Simulation summary

| compound | case | functional | remark | result |
|---|---|---|---|---|
| oxygen interstitial in melt-quenched amorphous InGaZnO₄ (270 K/ps) | at a site where it rests at charge 0 as a peroxide ion, with O bonded to Ga at 2.05 Å, and O bonded to Zn at 1.98 Å, In at 2.28 Å, In at 2.29 Å, Fermi level at the conduction band minimum, against ½O2 | DFT (r2SCAN) | a learned potential made the glass; not checked against measurements, and a related check on crystals missed; a single hole may be bound too weakly; one site in one model; includes a lasting rearrangement of the glass; a lower form of another sort isn't counted | defect formation energy, q = -1 0.20 eV |
| F_O in amorphous In-Ga-Zn-O (In:Ga:Zn = 1:1:4) | site: O, original neighbors: Zn 1.91 Å, Zn 1.95 Å, Zn 1.96 Å, In 2.18 Å, Fermi level: CBM, reference states: ½F₂ and ½O₂ | HISS | a learned potential made the glass; not checked against measurements; one site in one model; includes a lasting rearrangement of the glass | defect formation energy, q = -1 0.86 eV |
| Mo(C₆H₆)(CO) adsorbed on the Mo(110) surface | - | RPBE//rev-vdW-DF2 | the same calculation in rev-vdW-DF2 missed its lab check; close to its periodic image, so may depend on the cell's size | formation energy ΔEf with respect to solid molybdenum and gaseous CH₄, H₂O and H₂ 7.97 eV |
| Cp adsorbed on Mo/N-terminated β-Mo2N(001) | - | rev-vdW-DF2 | this method missed its lab check | formation energy referenced to gas-phase CH₄ and H₂ 3.85 eV |
| CH₂NCH₂ adsorbed on the Cu(111) surface | - | r2SCAN+rVV10//rev-vdW-DF2 | the same calculation in rev-vdW-DF2 missed its lab check | E_f [CH₄(g)/NH₃(g)/H₂(g) reference] 3.22 eV |
| CH2CNHCH2 adsorbed on Co/Si-terminated CoSi(100) | - | RPBE//rev-vdW-DF2 | the same calculation in rev-vdW-DF2 missed its lab check | E_f [CH₄(g)/NH₃(g)/H₂(g) reference] 4.43 eV |
| interstitial H near the interface of Si3N4 on Si(001) | 2.1 Å into the Si from interface 1, bonded to 1 Si at charge +1, bonded to 1 Si at charge -1, Fermi level at the VBM of Si, against H2 molecules | DFT (r2SCAN) | one site in one model; its depth differs with its charge; not checked against measurements | formation energy (q = +1) 0.34 eV |
| SiN adsorbed on Al/Rh-terminated RhAl(110) | - | r2SCAN+rVV10//rev-vdW-DF2 | the same calculation in rev-vdW-DF2 missed its lab check | E_f [NH₃(g)/SiH₄(g)/H₂(g) reference] 0.07 eV |
| CH3NCH adsorbed on Si-terminated ZrSi2(021) (axes c < a < b) | - | rev-vdW-DF2 | this method missed its lab check | E_f [CH₄(g)/NH₃(g)/H₂(g) reference] 1.59 eV |
| self-trapped holes (a peroxide at charge +2) in amorphous In-Ga-Zn oxide (In:Ga:Zn = 10:1:1) | on atoms within a few Å of an O site at the top of the valence band, originally bonded to Zn at 1.99 Å, In at 2.00 Å, In at 2.05 Å, Fermi level at the conduction band minimum, against the perfect film | DD-PBE0 | a learned potential made the glass; not checked against measurements, and a related check on crystals missed; a single hole may be bound too weakly; one site in one model; a lower form of another sort isn't counted | defect formation energy, q = +1 1.95 eV |
| SiOC(CF₃)(CHC(CF₃)(O))/Ir(211) | - | RPBE//rev-vdW-DF2 | the same calculation in rev-vdW-DF2 missed its lab check | formation energy w.r.t. H₂O(g), CH₄(g), SiH₄(g), HF(g) and H₂(g) 8.67 eV |
| Sc(MeCp)2 adsorbed on Sc/Si-terminated ScSi(010) (axes c < a < b) | - | optB88-vdW//rev-vdW-DF2 | the same calculation in rev-vdW-DF2 missed its lab check | ΔEf (vs. Sc(s), CH₄(g), H₂(g)) 8.30 eV |
| interstitial Cl in amorphous In-Zn-O with an In/Zn atomic ratio of 1/1 | averaged over sites, Fermi level at EC, chemical potential from ½Cl₂ | HSE06 (relaxed in HSE06) | a learned potential made the glass; not checked against measurements | defect formation energy, q = -1 -0.38 eV |
| O vacancy near the interface of a SiO₂ layer on top of Si₃N₄ | at a depth of 1.5 Å in amorphous SiO₂ from interface 1, 2-fold coordinated by Si, EF = E_VBM of a-Si₃N₄, relative to molecular O₂ | hybrid DFT (HSE06) | one site in one model; the carrier is trapped on other atoms nearby; not checked against measurements | formation energy (q = +1) 5.89 eV |
| Ir(cyclo[C(CHCH3)CHCHCHCH])(cod) adsorbed on Al/Ir-terminated IrAl(110) | cod: 1,5-cyclooctadiene | RPBE//rev-vdW-DF2 | the same calculation in rev-vdW-DF2 missed its lab check | ΔEf (vs. Ir(s), CH₄(g), H₂(g)) 18.60 eV |
| c-CH(O)CH₂CH₂CHCHCH/Ru(0001) | - | rev-vdW-DF2 | this method missed its lab check | E_f [H₂O(g)/CH₄(g)/H₂(g) reference] 4.29 eV |